Computed values

With rev-vdW-DF2, we obtain for neutral Va_{Se} (next to 3 Mo) in TiMo3Se2Te6 (space group P3m1, #156) (pure-element reservoirs, 36-atom supercell) a defect formation energy of 3.20 eV.
Calculations on HfSc2PdCu2Zn3 (space group Amm2) with SevenNet-0 (machine-learned potential) yield a transverse speed of sound in a polycrystal of 1.661 km/s and an elastic Debye temperature of 219.3 K.
Calculations on the (110) surface plane of MgTiAuAg (space group F-43m, #216) (4.6 Å thick) with HSE06 (remark: doubtful: it includes the strain energy of another functional's geometry) yield a surface energy of 1.17 J/m2.
Calculations on the (001) surface plane of TiPSe (space group Immm, #71) (12.0 Å thick) with r2SCAN+SOC yield a work function of 5.28 eV.
Calculations on neutral N_{i} in Ti5GeSi2 (space group Fmmm, #69) (pure-element reservoirs, 32-atom supercell) with PET-OMat-S (machine-learned potential) yield a defect formation energy of -1.04 eV.
Calculations on O_{C} (site 3 of 3) in Zr2Ta3C5 (space group R-3m, #166) (20% O doping) with HSE06 yield a density of states within about 0.4 eV of the Fermi level of 0.320 states/eV per atom.
Calculations on the (001) surface plane of Ti6CO2 (space group Pnnm, #58) (17.8 Å thick) with PBEsol yield a surface energy of 2.12 J/m2.
With HSE06, we obtain for neutral Va_{Na} in β-Na2ThF6 (cell size N_atoms = 27) a calculated widest gap near the Fermi level of 8.816 eV, a calculated gap between filled and empty levels of 0.000 eV, a net spin moment of the cell of 1 μB and a largest spin moment on one atom of 0.131 μB.
With r2SCAN, we obtain for Mo7Ni (space group Im-3m, #229) a lattice constant a of 6.224 Å.
With HSE06, we obtain for a (111) slab of Mg3Ga (roughly 12 Å in thickness, outermost Ga sites occupied by Sn) a work function of 3.69 eV.
With PBEsol, we obtain for the (100) surface of BaIrRhP2 (space group I-4m2) (3.9 Å film) a calculated band gap of 0.00 eV.
With PBEsol, we obtain for Hf2TaC2N (space group P3m1) (remark: without LO-TO splitting) a top optical phonon of 634 cm-1.
Calculations on Pb_{Ge} in Hf4Co7Ge6 (space group Im-3m, #229) (1/12 substitution) with AM05 yield a density of states within about 0.4 eV of the Fermi level of 0.545 states/eV per atom.
With HSE06, we obtain for neutral Se_{i} in MgIn5Se8 (space group I-4m2, #119) (pure-element reservoirs, 28-atom supercell) (remark: doubtful: it includes the strain energy of another functional's geometry) a defect formation energy of 0.91 eV.
Calculations on Zr2Nb2CN3 (space group R3m, #160) with SevenNet-0 (machine-learned potential) yield a volume of 11.8 Å³/atom.
With HSE06, we obtain for neutral Va_{Pd} (site 1 of 4) in Pd7In3 (space group C2/m, #12) (cell size N_atoms = 30) a density of states within about 0.4 eV of the Fermi level of 0.245 states/eV per atom.
Calculations on neutral O_{i} in Na2AgCl3 (space group I4/mmm, #139) (cell size N_atoms = 30) with HSE06 yield a calculated widest gap near the Fermi level of 3.590 eV and a calculated gap between filled and empty levels of 3.590 eV.
With r2SCAN, we obtain for the (100) surface plane of SrMn2C2 (space group I4/mmm, #139) (5.3 Å thick) (remark: doubtful) a work function of 3.72 eV.
With LDA+U, we obtain for U3Sb4 (space group I-43d, #220) (remark: doubtful: the moment doesn't fit the electron count, so bands are partly filled on this k-mesh) a calculated gap between filled and empty levels of 0.000 eV.
With HSE06, we obtain for PdW15 (space group R-3m, #166) (dopants close together) (remark: doubtful: it includes the strain energy of another functional's geometry) an interaction energy of the pair (negative for attraction) of -0.637 eV.
Calculations on F_{O} (site 2 of 3) in Y4S3O4 (space group Amm2, #38) (1/12 substitution) with r2SCAN (remark: doubtful) yield a substitution energy of 0.34 eV.
Calculations on a neutral W vacancy (8-fold site) in W2B3 (space group Imm2) (25-atom cell) with PBEsol yield a density of states within about 0.4 eV of the Fermi level of 0.246 states/eV per atom.
With r2SCAN, we obtain for the (100) surface plane of Ag7Al3 (space group P-1, #2) (7.8 Å thick) (remark: doubtful: it includes the strain energy of another functional's geometry) a surface energy of 1.09 J/m2.
With MACE-MPA-0 (machine-learned potential), we obtain for RbCuCl3 (space group I4/mmm, #139) a lowest optical phonon at the zone centre (negative if imaginary) of 29.20 cm⁻¹.